DFT results

optB88-vdW gives a neutral Sr vacancy (site 1 of 2) in Sr3TiFe2O9 (space group P-3m1) (45-atom cell, from the pure elements) (remark: doubtful: it includes the strain energy of another functional's geometry) a formation energy E$_{f}$ of 8.75 eV.
r2SCAN+rVV10 gives the (110) surface of AgCu5Zn4 (space group P4/mmm) (4.2 Å film) (remark: doubtful: the cells may differ in a second way, such as a distortion that only some of them made, so their differences needn't come from the stated change) an electronic DOS in a window of about ±0.2 eV centered on the Fermi energy of 0.397 states/eV per atom.
r²SCAN gives a neutral Mg vacancy in Mg$_{2}$MnRh$_{3}$ (space group P4/mmm, No. 123) (24-atom supercell) an electronic DOS in a window of about ±0.4 eV centered on the Fermi energy of 0.798 states/eV per atom, a spin polarization ratio near the Fermi energy of -2.22 %, a total spin moment m$_{s}$ of the cell of 0.206 μ_B and a largest atomic spin magnetic moment of 3.953 μ_B.
GGA-PBEsol gives a Ni dopant on a Co site (site 4 of 4) in Mo$_{2}$Ru$_{3}$Co$_{2}$ (space group P3m1, No. 156) (8.33% Ni doping) an electronic DOS in a window of about ±0.4 eV centered on the Fermi energy of 1.061 states/eV per atom, a spin polarization ratio near the Fermi energy of -8.07 %, a total spin moment m$_{s}$ of the cell of 11.95 μ_B and a largest atomic spin magnetic moment of 1.598 μ_B.